First-principles data

With DFT-r2SCAN, we obtain for Ca4SnP (P4/mmm) a unit-cell parameter a of 5.074 angstrom and a lattice parameter c of 7.190 angstrom.